Task: estimate the PET-OMat-S (machine-learned potential) result for W2RuPt3Ni2 (Fmmm).
Answer: Voigt–Reuss–Hill shear modulus 100.5 GPa, isotropic Young's modulus in the Voigt–Reuss–Hill (VRH) scheme 267.7 GPa, highest phonon frequency at q = 0 for the cell used in the calculation 199.0 cm⁻¹, Poisson's ratio from the Hill-averaged bulk and shear moduli 0.331, longitudinal sound speed in the polycrystalline material 4.836 km s⁻¹ and polycrystalline transverse sound velocity 2.429 km s⁻¹

Q: What does GGA-PBEsol give for Ta2Ca3O8 (R-3m, no. 166) (remark: doubtful)?
A: The harmonic mean of the directional hole effective masses is 2.531 m0.